Calculated properties

- hexagonal tungsten selenide (W3Se4) (space group P6_3/m, No. 176): DFT (r2SCAN) elastic stiffness coefficient c44 59.96 GPa, Hill-averaged Poisson ratio 0.272, longitudinal wave speed c_L in a polycrystal 3.440 km s⁻¹, shear sound speed (polycrystalline) 1.925 km s⁻¹, elastic Debye temperature θ_D 232.8 K
- tetragonal intermetallic TiAgCo2 (space group P4/mmm, No. 123): WC theoretical VBM–CBM gap 0.00 eV
- orthorhombic NbW2Ge2Si4 (space group Fmm2, No. 42): PET-OMat-S (machine-learned potential) ΔE_f -0.24 eV atom⁻¹
- orthorhombic vanadium iron nitride (V3FeN) (space group Cmcm, No. 63): MACE-MPA-0 (machine-learned potential) (remark: without LO-TO splitting) highest Γ-point phonon frequency 460 cm-1
- monoclinic ordered Sb2Se1.25S0.25Te1.5 (space group Cm, No. 8), uniaxially strained by -1.5% along [100]: r2SCAN+D3(BJ) unit cell dimension a 39.20 Å, lattice parameter b 4.152 Å, c-axis length 7.200 Å, density ρ 6.151 g/cc, ⟨d_NN⟩ 2.866 Å, distance from selenium to the closest atom in its first coordination shell 2.762 Å
- monoclinic ordered Ta0.3Nb0.7 (space group C2/m, No. 12): PET-MAD-S 1.6 (machine-learned potential) bulk elastic modulus 113 GPa
- rhombohedral calcium indium lead chloride (CaIn2PbCl6) (space group R3, No. 146): DFT-PBEsol average electron effective mass 1.52 m₀
- tetragonal ytterbium scandium rhodium telluride (YbScRh2Te2) (space group P-4m2, No. 115), (001) plane strained biaxially by -0.5%: DFT (r2SCAN) strain perpendicular to the (001) plane 0.430 %
- cubic intermetallic FeZn6 (space group Fm-3m, No. 225): EV93 density of electronic states g(E) within roughly 0.2 eV on either side of the Fermi level 0.253 states/eV per atom, spin polarisation in the vicinity of the Fermi level 42.01 %
- GaB3N2P2, 2D slab: HSEsol (remark: doubtful) VBM depth below vacuum 5.82 eV
- hexagonal intermetallic MoIr3 (space group P6_3/mmc, No. 194), under biaxial strain of -1.5% in the (0001) plane, other dimensions fixed: MS2 (remark: doubtful: the average over energy may be far from the value at the Fermi level itself, and can even change the other way) density of electronic states g(E) within roughly 0.2 eV on either side of the Fermi level 0.555 states/eV per atom
- cubic palladium copper boride (Pd6Cu2B) (space group Fm-3m, No. 225): MACE-MPA-0 (machine-learned potential) lowest q = 0 optical phonon frequency ν_opt (minus sign if imaginary) 48.03 cm-1
- rhombohedral ordered AuAl0.5Ga0.5O2 (space group R-3m, No. 166): r2SCAN+D3(BJ)-ATM static dielectric constant κ 11.8
- cubic calcium pyrotantalate (space group Fd-3m, No. 227), uniaxially strained by +1.6% along [111]: DFT-PBEsol average electron effective mass 0.70 m₀
- monoclinic SbGa3Se6 (space group P2_1/m, No. 11): PET-OMat-S+D3(BJ) (machine-learned potential) (remark: without LO-TO splitting) highest Γ-point phonon frequency 269 cm-1
- orthorhombic lead zirconium tin oxide (Pb2ZrSnO6) (space group Pmm2, No. 25), (001) plane strained biaxially by +1%: GW (G0W0@r2SCAN) theoretical smallest valence-to-conduction band gap at the same k-point 3.806 eV
- trigonal Ru5Ni2Si2Ge2 (space group P3m1, No. 156): MACE-MPA-0 (machine-learned potential) cell volume per atom 13.7 Å3/atom
- TaTiNb5Pd (space group Immm): DFT (r2SCAN) ΔE_f -0.04 eV atom⁻¹
- cubic tungsten gallium bromide (WGaBr6) (space group F-43m, No. 216): DFT-PBEsol theoretical VBM–CBM gap 0.00 eV
- tetragonal intermetallic VNbWRu3 (space group P4mm, No. 99), (001) plane strained biaxially by +0.8%: DFT (r2SCAN) cell volume per atom 14.8 Å3/atom
- monoclinic CrIBr2 (space group C2, No. 5), antiferromagnetic order between adjacent (001) planes: TASK magnetic moment 0.00 Bohr magnetons per atom
- tetragonal intermetallic VWMoPd (space group P4mm, No. 99), ordered P4mm structure with 29% unlike-atom pairs: HISS (remark: doubtful: it includes the strain energy of another functional's geometry) energy relative to the I4mm ordering -32.79 meV atom⁻¹
- rhombohedral strontium cobalt nickel oxide (SrCoNi3O8) (space group R-3m, No. 166): DFT-PBEsol lowest q = 0 optical phonon frequency ν_opt (minus sign if imaginary) 87.95 cm-1
- Co2CrGaO6 (space group R3): hybrid DFT (HSE06) magnetic moment 0.30 Bohr magnetons per atom